Task: estimate the hybrid DFT (HSE06) result for triclinic As1 In3 Te4 Zn1 (space group P1) (ordered, space group P1, 44% unlike pairs).
Answer: calculated VBM–CBM gap 1.37 eV

Task: estimate the hybrid DFT (HSE06) result for tetragonal Au2 O4 P1 Tl1 (space group I-42m).
Answer: calculated VBM–CBM gap 1.84 eV

Q: What does rSCAN give for tetragonal arsenic (As) (space group P42/mnm)?
A: The calculated VBM–CBM gap is 0.00 eV.
Experimentally, As (amorphous) has a band gap of 1.18 eV (300 K).

Q: What does hybrid DFT (HSE06) give for orthorhombic Al1 Bi2 In1 N4 Sc8 (space group Imm2) (+3% (001) biaxial strain)?
A: The calculated VBM–CBM gap is 0.00 eV.

Task: estimate the r2SCAN+D3(BJ) result for monoclinic C10H10F6IN2P (space group C2/m) (-1% (100) biaxial strain).
Answer: calculated VBM–CBM gap 3.83 eV

Task: estimate the DFT-PBEsol result for tetragonal Mn1 Nb1 Rh2 (space group P4/mmm) (fixed MnVRh2 cell).
Answer: calculated VBM–CBM gap 0.00 eV

Q: What does DFT-PBEsol give for BeCd5Te6 (space group P3m1) (+2.4% biaxial strain in the (11-20) plane)?
A: The calculated VBM–CBM gap is 0.59 eV.

Q: What does hybrid DFT (HSE06) give for B4P3Bi (space group I-42m)?
A: The calculated VBM–CBM gap is 1.20 eV.